DFT results

We ran transition-state theory on rev-vdW-DF2//r²SCAN+rVV10 (no better than guessing on published processes) on the initial uptake of methoxo(methyl)bis(methylcyclopentadienyl)hafnium after the inhibitor acetylacetone (enol) (100 Pa; a layer with a one-molecule gap in each cell wherever it stays) on bare W(110) vs. amorphous Si$_{3}$N$_{4}$ (4.3 nm⁻² NH$_{2}$, 4.3 nm⁻² NH) (precursor at 10 Pa) (remark: this method missed its lab check on sticking probabilities; first steps on ideal surfaces, not a film's selectivity; one patch of a glass that a learned potential made; the limits are for a further step that takes 1 s or no time; the slab has a lower form; this approach missed its lab check on selectivity; uptake on W(110) may be too low) and found that its lower bound on the base-10 logarithm of the uptake rate on W(110) relative to Si$_{3}$N$_{4}$ at 150 °C is -7.9, its lower bound on the base-10 logarithm of the uptake rate on W(110) relative to Si$_{3}$N$_{4}$ at 250 °C is -8.7, its lower bound on the base-10 logarithm of the uptake rate on W(110) relative to Si$_{3}$N$_{4}$ at 350 °C is -9.3, its upper limit of the log10 uptake-rate ratio W(110)/Si$_{3}$N$_{4}$ at 150 °C is 10.3, its upper limit of the log10 uptake-rate ratio W(110)/Si$_{3}$N$_{4}$ at 250 °C is 4.3 and its upper limit of the log10 uptake-rate ratio W(110)/Si$_{3}$N$_{4}$ at 350 °C is 3.9.